DFT results

OFR2 run on Au2BrI in Cmme, Co substituting for Au (6-fold site), 1 in 16 finished: theoretical largest energy gap near the Fermi level = 0.892 eV, theoretical E_gap (HOMO-LUMO) = 0.892 eV
BLYP run on IrGe2 in Fm-3m finished: N(E) within ~0.4 eV of EF = 0.436 states/eV per atom
r2SCAN run on CdBeGe2As4 in I-4, tetragonal, neutral interstitial lithium, 32-atom cell, from the pure elements finished: defect formation enthalpy ΔHf = 0.0 eV
HSE06 run on Ni2PtMo in I4/mmm, tetragonal, (1 0 0) slab, 9.3 Å film finished: theoretical band gap Eg = 0.0 eV
vdW-DF2 run on Ir4TiSc3 in P4/mmm, tetragonal, neutral missing iridium atom (next to 6 Ir, 4 Sc and 4 Ti), 32-atom cell finished: N(E) within ~0.4 eV of EF = 0.540 states/eV per atom
PBEsol run on InAg5Sr in I-4m2, tetragonal, (1 0 0) slab, 7.2 Å film finished: electron work function = 4.1 eV
PBEsol run on KGeF3, thin film exposing the (100) face, about 14 Å thick (on the ordered crystal's own axes), with Rb for the outermost K finished: E_vac − E_CBM = 1.5 eV
rVV10 run on Bi2Te3-type In2Te3 in R-3m, rhombohedral, rhenium atom occupying an indium lattice site, 1 in 14 finished: substitution energy E_sub = 1.5 eV
HSE06 run on Ni7Ta in P-6m2, hexagonal, neutral missing nickel atom (site 3 of 3), 24-atom cell, Ta-rich (remark: doubtful: it includes the strain energy of another functional's geometry) finished: defect formation enthalpy ΔHf = 1.5 eV
HSE06 run on Rb2Si2Se5 in C2/c, monoclinic finished: theoretical largest energy gap near the Fermi level = 3.515 eV, theoretical E_gap (HOMO-LUMO) = 3.515 eV
HSE06 run on V2InYO8 in I-4m2, tetragonal, (1 0 0) slab, 7.0 Å film finished: mean nearest-neighbor separation = 1.777 Å, extent of the slab's atomic coordinates along the surface normal = 5.976 Å, closest atom–atom distance = 1.620 Å
TASK run on Au2RbCs in Fm-3m, cubic finished: theoretical largest energy gap near the Fermi level = 2.466 eV, theoretical E_gap (HOMO-LUMO) = 2.466 eV
r2SCAN run on La4PtZn3 in P4/mmm, neutral La-on-Zn antisite (14-fold site), 32-atom cell finished: mean radial shift ⟨Δr⟩ of the defect's first neighbours (negative if inward) = 0.054 Å, maximum host-atom displacement = 0.593 Å
r²SCAN+D3(BJ) run on PtHfSe2Te2 in Cm, monoclinic, freestanding sheet, 2 layers finished: mean nearest-neighbor separation = 2.606 Å, thickness t measured between outermost atomic centres = 9.751 Å, average interlayer spacing = 6.352 Å
PBEsol run on AlB2-type HfB2 in P6/mmm, Ir substituting for Hf, 1 in 8 finished: substitution energy E_sub = 5.1 eV
LDA run on Zn5Cu4 in I4/mmm, tetragonal, mercury atom occupying a zinc lattice site (next to 6 Cu and 6 Zn), 1 in 15 (remark: doubtful: it includes the strain energy of another functional's geometry) finished: substitution energy E_sub = 0.3 eV
r2SCAN run on Al5Ru6Ta in Cmmm, orthorhombic, neutral missing ruthenium atom (next to 7 Al, 6 Ru and 1 Ta), 36-atom cell, from the pure elements finished: defect formation enthalpy ΔHf = 2.1 eV
rVV10 run on GaYN2 in P3m1, trigonal finished: electron band mass = 0.13 mₑ
r2SCAN run on TiRh6Al5 in Cmmm, (010) surface, 6.3 Å film finished: mean nearest-neighbor separation = 2.564 Å, extent of the slab's atomic coordinates along the surface normal = 4.315 Å, closest atom–atom distance = 2.528 Å
SCAN+rVV10 run on Cs2LiIrBr6 in P-3m1, Se substituting for Br, 1 in 18 (remark: doubtful: it includes the strain energy of another functional's geometry) finished: substitution energy E_sub = 1.9 eV
vdW-DF-cx run on GaNi2Y, thin film exposing the (11-20) face, about 12 Å thick (on the ordered crystal's own axes) finished: N(E) within ~0.2 eV of EF = 0.702 states/eV per atom
PET-MAD-S 1.6+D3(BJ) (machine-learned potential) run on Cu2SiS3 in Cmc21, orthorhombic, (1 0 0) slab, 10.8 Å film finished: γ_surf = 0.5 J/m^2
SevenNet-0 (machine-learned potential) run on W3NbS7Te in P3m1, trigonal, phosphorus atom occupying a sulfur lattice site (site 4 of 7), 1 in 21 (remark: doubtful: it includes the strain energy of another functional's geometry) finished: substitution energy E_sub = 1.0 eV
PBEsol run on PdV in Pnma, orthorhombic finished: bulk elastic modulus = 217 GPa
r²SCAN+SOC run on Bi8Pd3Pt in R-3, rhombohedral, cadmium atom occupying a bismuth lattice site (next to 1 Bi and 3 Pd), 1 in 16 (remark: doubtful: it includes the strain energy of another functional's geometry) finished: substitution energy E_sub = 0.3 eV
PBEsol+DMFT run on HfTi2O, (100) film, about 9 Å thick (on the ordered crystal's own axes), with Ge for the outermost Ti finished: theoretical band gap Eg = 0.0 eV
LDA run on Zn4Mg3S7 in Cm, monoclinic, neutral missing zinc atom (site 2 of 4), 42-atom cell, from the pure elements (remark: doubtful: it includes the strain energy of another functional's geometry) finished: defect formation enthalpy ΔHf = 4.5 eV
LDA run on Ni2ZrSi2 in I4/mmm, tetragonal finished: theoretical band gap Eg = 0.0 eV
LDA run on PdPt5 in P4/mmm, tetragonal finished: N(E) within ~0.4 eV of EF = 1.610 states/eV per atom
SCAN+rVV10 run on TaAs in I41md, tetragonal, lead atom occupying an arsenic lattice site, 1 in 18 (remark: doubtful: it includes the strain energy of another functional's geometry) finished: substitution energy E_sub = 3.1 eV
HSE06 run on AuAgK4P2 in C2/m, monoclinic, neutral missing phosphorus atom, 32-atom cell finished: theoretical E_gap (HOMO-LUMO) = 0.000 eV
MGGAC run on Ag2Pd5Ta in Fmmm, orthorhombic finished: theoretical band gap Eg = 0.0 eV